Ta₃TiW₄ [#123]; r2SCAN; formation energy per atom -0.03 eV atom⁻¹
InAl₂AsP₂ [#156]; RPA@r2SCAN; formation energy per atom -0.59 eV atom⁻¹
CsRbH2Cl4 [I422]; r2SCAN; formation energy per atom -1.46 eV atom⁻¹
Sc₃IrGa₂AlGe₂ [#38]; PET-OMAD-S (machine-learned potential); formation energy per atom -0.85 eV atom⁻¹
Cu₂Ge₄Sb₅As [#8]; r2SCAN; formation energy per atom 0.05 eV atom⁻¹
CoNbVO₆ [#1]; HSE06; formation energy per atom -2.33 eV atom⁻¹
NbGaN2 [P3m1]; PET-MAD-S 1.6 (machine-learned potential); formation energy per atom -0.65 eV atom⁻¹
CaRhAs [#187]; PBEsol; formation energy per atom -0.81 eV atom⁻¹
CdHg₄Zn₃Se₈ [#160]; LDA (remark: doubtful: it includes the strain energy of another functional's geometry); formation energy per atom -0.38 eV atom⁻¹
ZnAs₂Te [#160]; SCAN+rVV10; formation energy per atom -0.08 eV atom⁻¹
CaPdPtGe2 [I-4m2]; BLYP; formation energy per atom -0.70 eV atom⁻¹
Al₄Sb₃As [#166]; SOGGA; formation energy per atom -0.01 eV atom⁻¹
ZrHf₂CN₂ [#44]; r2SCAN+rVV10; formation energy per atom -1.77 eV atom⁻¹
Sr₂Au₂AsPO₈ [#38]; HSE06; formation energy per atom -1.81 eV atom⁻¹
Ba₃SrTaNbO₉ [#156]; SevenNet-0 (machine-learned potential); formation energy per atom -2.96 eV atom⁻¹
PdTe₅ [#10]; PET-OMAD-S (machine-learned potential); formation energy per atom -0.16 eV atom⁻¹